When monoclinic Hf2TiNi2Pd2As4 (Pm, #6) is calculated with r²SCAN, the rms displacement along one axis at 298 K (Hf) is 0.067 Å, the rms displacement along one axis at 298 K (Ti) is 0.073 Å, the rms displacement along one axis at 298 K (Ni) is 0.077 Å, the rms displacement along one axis at 298 K (Pd) is 0.079 Å and the rms displacement along one axis at 298 K (As) is 0.071 Å.
We ran r²SCAN on orthorhombic Nb2Pd3Se8 (Pbam, #55) and found that its static permittivity is 15.1.
When holes in LaMgB3O7 (Cmme) is calculated with r²SCAN with spin–orbit coupling, the Seebeck coefficient at 300 K (doping 1e+18 per cm³) is 749 μV/K, the Seebeck coefficient at 300 K (doping 1e+19 per cm³) is 551 μV/K, the Seebeck coefficient at 300 K (doping 1e+20 per cm³) is 354 μV/K and the Seebeck coefficient at 300 K (doping 1e+21 per cm³) is 170 μV/K.
When K2Ag4S3 (C2/m) is calculated with r²SCAN with spin–orbit coupling (remark: The undoped crystal's own electrons and holes change the coefficient by 10 μV/K or more up to 10¹⁹ per cm³ at 600 K and up to 10¹⁹ at 900 K, and the second set's often at heavier doping and lower temperature too. Those values hang on the gap, and on giving electrons and holes the same relaxation time. r2SCAN usually makes a gap too narrow. HSE06 gives these bands a gap of 0.88 eV), the undoped Seebeck coefficient (best conducting, 300 K) is 187 μV/K, the undoped Seebeck coefficient (best conducting, 600 K) is 158 μV/K, the undoped Seebeck coefficient (best conducting, 900 K) is 155 μV/K, the undoped Seebeck coefficient (second, 300 K) is -425 μV/K, the undoped Seebeck coefficient (second, 600 K) is -258 μV/K and the undoped Seebeck coefficient (second, 900 K) is -213 μV/K.